Calculated properties

* bare Cu(111) versus amorphous HfO2 with 6.7 OH per nm², initial uptake of methoxo(methyl)bis(methylcyclopentadienyl)hafnium after the inhibitor pyridine (100 Pa; a full layer wherever it stays), precursor at 10 Pa: transition-state theory on r²SCAN+rVV10 (no better than guessing on published processes) (remark: this method missed its lab check on sticking probabilities; first steps on ideal surfaces, not a film's selectivity; one patch of a glass that a learned potential made; this approach missed its lab check on selectivity; uptake on Cu(111) may be too low; uptake on HfO2 may be too low) orders of magnitude by which uptake on Cu(111) is faster than on HfO$_2$ at 250 °C -54.7